DFT results

Calculations on the reaction Si-O + HCl → Si-Cl + H-O of one molecule with one Si-O bond in amorphous SiO2 with one OH group per six Si atoms (Si36O75H6 model) (for one representative 1.59 Å Si–O bond, attacked Si coordinated by 4 O, leaving O by 2 Si, Si–O–Si angle 172°) with PBE0-D3(BJ) on r2SCAN+rVV10 geometries (remark: the same calculation in r2SCAN+rVV10 missed its lab check on reaction energies; the glass is a bond-switching model; the attacked bond doesn't fully break) yield an energy of reaction from the separated gas molecule and glass, negative when energetically favored of 1.13 eV.